Computed values

Al₂Au₂Sr in P4/nmm, neutral aluminum on the gold site (AlAu) (5-fold site), cell size N_atoms = 40 by HSEsol => density of states within about 0.4 eV of the Fermi energy 0.363 states/eV per atom
Ni2Au2In in C2/c, Ag substituting for Au (next to 2 Au, 2 In and 6 Ni), 1 in 12 by AM05 => density of states within about 0.4 eV of the Fermi energy 0.670 states/eV per atom
Al₄Ta₂Zr in I4/mmm, neutral aluminum on the zirconium site (AlZr), cell size N_atoms = 28 by DFT (LDA) => density of states within about 0.4 eV of the Fermi energy 0.459 states/eV per atom
In₄La₃Ge in I4/mcm by HSE03 (remark: doubtful: the cell's symmetry or starting geometry may have kept it from a lower structure) => density of states within about 0.4 eV of the Fermi energy 0.542 states/eV per atom